Computed values

## amorphous TiO2 with 4.1 OH per nm², HfCl4 adsorbed on a full inhibitor layer of ethanol (bound by EtOH + OH* → C2H5O* + H2O; 4.1 per nm²), 1.46 nm² cell
HSE06-D3(BJ)//r²SCAN+rVV10 results
remark: not checked against measurements; includes a rearrangement of the surface; one patch of a glass that a learned potential made
energy of molecular adsorption, with negative values meaning bound: -1.94 eV